DFT results

* Zr2PS (R3m): r²SCAN colour CIELAB (L*) 80, colour CIELAB (a*) -2, colour CIELAB (b*) 18, colour CIELAB (C*) 19
* Hf$_6$NiRh$_5$ (Immm): r²SCAN colour CIELAB (L*) 70, colour CIELAB (a*) 8, colour CIELAB (b*) 10, colour CIELAB (C*) 13
* Zr$_3$RhAl$_3$Si$_2$ (P-62m): r²SCAN colour CIELAB (L*) 76, colour CIELAB (a*) 4, colour CIELAB (b*) 2, colour CIELAB (C*) 5
* Cu$_2$Au$_6$Al (C2/m): r²SCAN colour CIELAB (L*) 84, colour CIELAB (a*) 7, colour CIELAB (b*) 10, colour CIELAB (C*) 12
* La2In3Ge2 (C2/m): r²SCAN colour CIELAB (L*) 81, colour CIELAB (a*) 0.00, colour CIELAB (b*) 3, colour CIELAB (C*) 3
* MgIn$_5$Sn$_2$ (Pbam): r²SCAN colour CIELAB (L*) 95, colour CIELAB (a*) 0.00, colour CIELAB (b*) 0.00, colour CIELAB (C*) 0.00
* Ba2IrAu3Sn4 (P-4m2): r²SCAN colour CIELAB (L*) 78, colour CIELAB (a*) 3, colour CIELAB (b*) 8, colour CIELAB (C*) 8
* ZrCo$_5$B$_2$ (Immm): r²SCAN colour CIELAB (L*) 81, colour CIELAB (a*) 0.00, colour CIELAB (b*) 0.00, colour CIELAB (C*) 1
* Sc$_2$Sb (P4/nmm): r²SCAN colour CIELAB (L*) 66, colour CIELAB (a*) 9, colour CIELAB (b*) -2, colour CIELAB (C*) 9
* RhPt$_6$Cu (P4/mmm): r²SCAN colour CIELAB (L*) 89, colour CIELAB (a*) 0.00, colour CIELAB (b*) 3, colour CIELAB (C*) 3
* ScCu2Zn9 (P6/mmm): r²SCAN colour CIELAB (L*) 85, colour CIELAB (a*) 1, colour CIELAB (b*) 2, colour CIELAB (C*) 2
* ordered NbGa$_{0.5}$Al$_{0.5}$ (P2$_1$/m): r²SCAN colour CIELAB (L*) 76, colour CIELAB (a*) 1, colour CIELAB (b*) 3, colour CIELAB (C*) 3
* Rh3Au2In8 (Cmmm): r²SCAN colour CIELAB (L*) 77, colour CIELAB (a*) 4, colour CIELAB (b*) 2, colour CIELAB (C*) 4
* Mg$_3$MnAu$_4$ (P4/mmm): r²SCAN colour CIELAB (L*) 92, colour CIELAB (a*) 0.00, colour CIELAB (b*) 4, colour CIELAB (C*) 4
* V$_2$Mn$_2$Ga (I4mm): r²SCAN colour CIELAB (L*) 77, colour CIELAB (a*) -1, colour CIELAB (b*) 1, colour CIELAB (C*) 1
* LaMgCuGe$_2$ (I-4m2): r²SCAN colour CIELAB (L*) 77, colour CIELAB (a*) -3, colour CIELAB (b*) 1, colour CIELAB (C*) 3
* HfMgRh4Sc2 (No. 166): r²SCAN colour CIELAB (L*) 73, colour CIELAB (a*) 6, colour CIELAB (b*) 14, colour CIELAB (C*) 16
* MoPt$_2$ (I4/mmm): r²SCAN colour CIELAB (L*) 84, colour CIELAB (a*) 0.00, colour CIELAB (b*) 5, colour CIELAB (C*) 5
* Pr$_2$Ni$_3$Ge$_5$ (Ibam): r²SCAN colour CIELAB (L*) 77, colour CIELAB (a*) 1, colour CIELAB (b*) 2, colour CIELAB (C*) 2
* Y$_2$ZrAl (Imm2): r²SCAN colour CIELAB (L*) 79, colour CIELAB (a*) -1, colour CIELAB (b*) -2, colour CIELAB (C*) 2
* La$_4$PTe$_3$ (I4/mmm): r2SCAN+rVV10 colour CIELAB (L*) 51, colour CIELAB (a*) -4, colour CIELAB (b*) -4, colour CIELAB (C*) 5
* Y$_5$Ru$_3$Ga$_2$ (I2$_1$3): r²SCAN colour CIELAB (L*) 77, colour CIELAB (a*) 0.00, colour CIELAB (b*) -2, colour CIELAB (C*) 2
* Sr$_2$PdAs$_3$ (Fmmm): r2SCAN+rVV10 colour CIELAB (L*) 70, colour CIELAB (a*) -4, colour CIELAB (b*) -3, colour CIELAB (C*) 5
* CeGe2Pd2 (No. 139): r²SCAN colour CIELAB (L*) 75, colour CIELAB (a*) 4, colour CIELAB (b*) 16, colour CIELAB (C*) 16
* SrHfTiIr$_2$ (I-4m2): r²SCAN colour CIELAB (L*) 73, colour CIELAB (a*) 2, colour CIELAB (b*) 1, colour CIELAB (C*) 2
* Sc$_2$Ru$_3$Ga$_2$ (C2/m): r²SCAN colour CIELAB (L*) 78, colour CIELAB (a*) 2, colour CIELAB (b*) 5, colour CIELAB (C*) 5
* Ni$_2$CoSe$_4$ (Imma): r²SCAN colour CIELAB (L*) 78, colour CIELAB (a*) 0.00, colour CIELAB (b*) 3, colour CIELAB (C*) 3
* Pd$_3$PtGe$_2$ (Ibam): r²SCAN colour CIELAB (L*) 78, colour CIELAB (a*) 5, colour CIELAB (b*) 6, colour CIELAB (C*) 7
* TaNbGaB (P-3m1): r²SCAN colour CIELAB (L*) 74, colour CIELAB (a*) 2, colour CIELAB (b*) 1, colour CIELAB (C*) 2
* La$_2$Cu$_4$Zn$_3$Ga (P-4m2): r²SCAN colour CIELAB (L*) 85, colour CIELAB (a*) 0.00, colour CIELAB (b*) 8, colour CIELAB (C*) 8
* MnNi$_3$ (Pmmm): r²SCAN colour CIELAB (L*) 81, colour CIELAB (a*) 1, colour CIELAB (b*) 0.00, colour CIELAB (C*) 1
* Sr$_2$Ga$_5$Ge$_3$ (P-4m2): r²SCAN colour CIELAB (L*) 81, colour CIELAB (a*) 2, colour CIELAB (b*) -4, colour CIELAB (C*) 4